Simulation summary

Formula, Case, Theory, Minimum adsorbate–surface C–Ru distance [Å], Minimum adsorbate–surface H–Ru distance [Å], Longest carbon-carbon bond length in the adsorbate [Å], Intramolecular C–H bond length of the adsorbed species [Å]
cymene adsorbed on Ru(0001), cymene: p-cymene, rev-vdW-DF2, 2.14, 1.87, 1.53, 1.17